Calculated properties

| Crystal | Space group | Method | Remark | Lowest ω_opt(Γ) (< 0 if imaginary) [cm⁻¹] |
|---|---|---|---|---|
| In3Se2S2 | C2/m | GGA-PBEsol | - | 55.73 |
| BiAu2Sr2 | Cmmm | GGA-PBEsol | - | 47.86 |
| LaAuCu2 | R3m | MACE-MPA-0 (machine-learned potential) | - | 72.89 |
| LiNaTe | P4/nmm | PET-OMAD-S (machine-learned potential) | - | 68.56 |
| KAsSeO6 | P312 | SevenNet-0 (machine-learned potential) | - | 105.7 |
| CdPb2S3 | Imm2 | GGA-PBEsol | - | 37.19 |
| Ru2MnAs | Fm-3m | GGA-PBEsol | - | 182.6 |
| Pt2Cu3Al2 | R3m | PET-OMAD-S (machine-learned potential) | - | 41.35 |
| CoRuSc4 | I422 | GGA-PBEsol | - | 76.73 |
| Ti2V2O7 | P-1 | MACE-MPA-0 (machine-learned potential) | - | 80.09 |
| Na3Fr2I5 | C2/m | PET-MAD-S 1.6 (machine-learned potential) | - | 28.15 |
| MnCrV4 | P4/mmm | MACE-MPA-0 (machine-learned potential) | - | 115.0 |
| InAg2Zr | Fm-3m | PET-OMAD-S (machine-learned potential) | - | 110.2 |
| Ga3PdMg2 | P6_3/mmc | PET-OMat-S (machine-learned potential) | - | -38.80 |
| Zr2YCa3N6 | C2/m | PET-MAD-S 1.6 (machine-learned potential) | - | 146.8 |
| Ni5Pt2Mn3 | Pmmm | MACE-MPA-0 (machine-learned potential) | doubtful: it relaxed to a cell whose proportions differ from the given one's by over 8% | 54.39 |